| formula | space group | system | method | result |
|---|---|---|---|---|
| Ni2AgSb | P4/mmm | - | r2SCAN | density of states within about 0.2 eV of the Fermi level 0.613 states/eV per atom; mean Fermi velocity 4.695 10⁵ m/s |
| RhV$_{3}$Hf$_{2}$ | R$\bar{3}$m, #166 | - | r2SCAN+D3(BJ)-ATM | density of states within about 0.2 eV of the Fermi level 0.550 states/eV per atom |
| Sc$_{2}$SbS | R$\bar{3}$m, #166 | cell parameters taken from Sc$_{2}$BiS | SCAN | density of states within about 0.2 eV of the Fermi level 0.467 states/eV per atom; mean Fermi velocity 4.734 10⁵ m/s |
| GaCo$_{2}$Fe | P4/mmm, #123 | - | PBEsol+SOC | density of states within about 0.2 eV of the Fermi level 0.462 states/eV per atom; largest spin moment on one atom 2.723 μB; largest orbital moment on one atom, in size 0.057 μB |
| IrPt4Al5 | P4/mmm | - | BLYP | density of states within about 0.2 eV of the Fermi level 0.349 states/eV per atom |
| Pb$_{2}$Pd$_{2}$Sr | P4/nmm, #129 | - | r2SCAN | density of states within about 0.2 eV of the Fermi level 0.527 states/eV per atom |
| Ru$_{6}$FeSb | P4/mmm, #123 | cell parameters taken from FeNi$_{6}$Sb | PBEsol | density of states within about 0.2 eV of the Fermi level 0.798 states/eV per atom |
| niobium tetrafluoride (NbF$_{4}$) | I4/mmm, #139 | biaxially strained by +2% in the (001) plane | vdW-DF3-opt1 | density of states within about 0.2 eV of the Fermi level 0.628 states/eV per atom; energy relative to the unstrained cell 9.014 meV/atom; mean in-plane stress, positive in tension 5.522 GPa |